Ca$_2$MgO$_6$Te (P2$_1$/c) by r²SCAN → bulk modulus B 140 GPa
Sr2PdCuP2 (P-6m2) by r²SCAN → bulk modulus B 76 GPa
Hf$_3$MnRu$_2$ (P4/mmm) by r²SCAN → bulk modulus B 159 GPa
FeRhScZr (P4mm) by r²SCAN → bulk modulus B 137 GPa
Mn$_2$O$_6$Y (P$\bar{3}$1m) by r²SCAN+U → bulk modulus B 166 GPa
F$_4$FeMn (P2$_1$/c) by r²SCAN+U → bulk modulus B 100 GPa
Ni2H (P-3m1) by r²SCAN → bulk modulus B 212 GPa
Cu$_9$Mn$_3$P$_7$Pr$_2$ (P$\bar{6}$) by r²SCAN → bulk modulus B 115 GPa
CaMgAu4Zn2 (R-3m) by r²SCAN → bulk modulus B 72 GPa
F$_3$Ge$_3$O$_4$P (P1) by r²SCAN → bulk modulus B 13 GPa
Ni$_2$Ti$_2$Zn (P4/mbm) by r²SCAN → bulk modulus B 156 GPa
AgCaSi (Imm2) by r²SCAN → bulk modulus B 69 GPa
Cu$_2$HfPd$_9$ (P4/mmm) by r²SCAN → bulk modulus B 179 GPa
Ru2ZrSn (P4/mmm) by r²SCAN → bulk modulus B 204 GPa
Ca$_2$Ge$_4$Ir$_3$Rh (P$\bar{4}$m2) by r²SCAN → bulk modulus B 144 GPa
BaSi2O5 (Pnma) by r²SCAN → bulk modulus B 38 GPa
Ga$_2$SbZr$_5$ (I4/mcm) by r²SCAN → bulk modulus B 118 GPa
ordered PtGe$_{0.5}$Si$_{0.5}$ (P2$_1$/m) by r²SCAN → bulk modulus B 169 GPa
Ga$_2$SiV$_5$ (I4/mcm) by r²SCAN → bulk modulus B 145 GPa
As$_4$Ca$_3$Pt$_2$ (C2/m) by r²SCAN → bulk modulus B 77 GPa
Ba$_3$BiO (Pm$\bar{3}$m) by r²SCAN+rVV10 → bulk modulus B 44 GPa
Ta4Rh5Sb5 (I-4) by r²SCAN → bulk modulus B 158 GPa
BiO$_6$PtSb (P$\bar{3}$1c) by r²SCAN → bulk modulus B 154 GPa
Al$_7$Cu$_2$Sr$_3$ (R$\bar{3}$m) by r²SCAN → bulk modulus B 63 GPa
PbDyCuSe3 (Pnma) by r²SCAN → bulk modulus B 52 GPa
Ca$_3$MgPt$_3$ (Cmcm) by r²SCAN → bulk modulus B 72 GPa
BaCo$_2$O$_8$P$_2$ (R$\bar{3}$) by r²SCAN+U → bulk modulus B 79 GPa
Rh2CuZn3 (Cmmm) by r²SCAN → bulk modulus B 172 GPa
In$_4$La$_2$Y$_3$ (P2$_1$/c) by r²SCAN → bulk modulus B 55 GPa
C$_5$H$_9$Al$_3$FN$_2$O$_{12}$P$_3$ (P$\bar{1}$) by r²SCAN+rVV10 → bulk modulus B 40 GPa
Ga$_2$In$_2$MgSr (P$\bar{3}$m1) by r²SCAN → bulk modulus B 40 GPa
K$_2$MnS$_2$ (Ibam) by r²SCAN+rVV10 → bulk modulus B 30 GPa